With hybrid DFT (HSE06), we obtain for the (100) surface plane of Pt$_{3}$Nb (Pmmn) (6.8 Å film) (remark: doubtful: it includes the strain energy of another functional's geometry) a specific surface energy of 1.96 J/m2.

With DFT (r2SCAN), we obtain for the (101) surface plane of CuIr$_{4}$ (I4/m) (12.8 Å film) a specific surface energy of 2.96 J/m2.

Calculations on the (101) surface of Mg4YPt5 (P4/mmm) (9.8 Å film) with hybrid DFT (HSE06) (remark: doubtful: it includes the strain energy of another functional's geometry) yield a specific surface energy of 1.57 J/m2.

Calculations on the (100) surface of BaCuSF (P4/nmm) (8.1 Å film) with r2SCAN+D4+SOC (remark: doubtful: it includes the strain energy of another functional's geometry) yield a specific surface energy of 0.58 J/m2.

With DFT (LDA), we obtain for the (100) surface of SrGaAlSe4 (P4/nbm) (11.5 Å film) (remark: doubtful: it includes the strain energy of another functional's geometry) a specific surface energy of 0.36 J/m2.

With MACE-MPA-0 (machine-learned potential), we obtain for the (110) surface plane of PdAg$_{2}$O$_{2}$ (C2/m) (11.3 Å film) a specific surface energy of 0.99 J/m2.

With HISS, we obtain for the (010) surface plane of Ni$_{2}$Co$_{2}$Ru$_{3}$ (Cm) (6.4 Å film) (remark: doubtful: it includes the strain energy of another functional's geometry) a specific surface energy of 2.09 J/m2.

With r2SCAN+rVV10, we obtain for the (11-20) surface plane of PbMnTeO$_{6}$ (P312) (7.7 Å film) (remark: not the ground state; doubtful: it includes the strain energy of another functional's geometry) a specific surface energy of 1.33 J/m2.

With DFT (r2SCAN), we obtain for the (100) surface plane of Pb$_{5}$S$_{4}$Te (Immm) (8.5 Å film) a specific surface energy of 0.27 J/m2.

Calculations on the (11-20) surface plane of BiCuSr (P-6m2) (13.6 Å film) with hybrid DFT (HSE06) (remark: doubtful: it includes the strain energy of another functional's geometry) yield a specific surface energy of 0.69 J/m2.

Calculations on the (001) surface of Cu2Al (Cmcm) (10.6 Å film) with EAM (force field) yield a specific surface energy of 1.19 J/m2.

As measured, Pt (phase not stated) has a mean surface energy of 2.28 J/m² (at melting point). With PET-MAD-S 1.6 (machine-learned potential), we obtain for the (0001) surface of Pt (P63/mmc) (11.5 Å film) a specific surface energy of 1.46 J/m2.